Computed values

scalar-relativistic PBE0 gives a pair of neutral Sr and Tc atoms in vacuum (pair energy minus the sum of the isolated-atom energies, lowest state found) (remark: not checked against measurements) an interaction potential at an internuclear distance of 0.7 Å of 801.6 eV, an interaction potential at an internuclear distance of 0.8 Å of 497.5 eV, an interaction potential at an internuclear distance of 0.9 Å of 309.0 eV, an interaction potential at an internuclear distance of 1 Å of 192.2 eV, an interaction potential at an internuclear distance of 1.1 Å of 120.5 eV and an interaction potential at an internuclear distance of 1.2 Å of 76.06 eV. B2GP-PLYP-D3(BJ)//ωB97X-D3(BJ) gives gaseous PtMe (name: methylplatinum) (remark: not checked against measurements; lacks the spin-orbit correction) an adiabatic ionization potential of 8.84 eV.